Computed values

compound; symmetry; functional; result
LiInMo3O8; P3m1; r2SCAN+U; "polaronic electron mass 8.3 m_e; h⁺ polaron eff. mass 9.1 m_e"
Ca2SiS4; Pnma; DFT (r2SCAN); polaronic electron mass 2.0 m_e
barium indium niobate (Ba2InNbO6); Fm-3m, No. 225; DFT (r2SCAN); polaronic electron mass 9.0 m_e
Y3Bi5O12; I-43m, No. 217; DFT (r2SCAN); polaronic electron mass 4.6 m_e